PBE+D3 predicts that CaCd2P2 (P-3m1, No. 164) (+2% (0001) biaxial strain, out-of-plane dimension fixed) has a hole effective mass (harmonic mean over directions) of 0.381 m_e.